First-principles data

amorphous Ga-Zn oxide (Ga:Zn = 1:1), Zn atom (bonded to 4 O at 1.91 to 2.02 Å), defect-free, quenched sample 2 / r²SCAN with semicore states (remark: such values missed their lab check; a learned potential made the glass) / quadrupole coupling C_Q of ⁶⁷Zn 21.7 MHz
amorphous In-Ga-Zn oxide (In:Ga:Zn = 1:1:2), Zn atom (bonded to 4 O at 1.89 to 2.00 Å), defect-free, quenched sample 6 / r²SCAN (remark: such values missed their lab check; a learned potential made the glass; the sign means little, as η is near 1) / quadrupole coupling C_Q of ⁶⁷Zn -11.9 MHz / field-gradient asymmetry η 0.95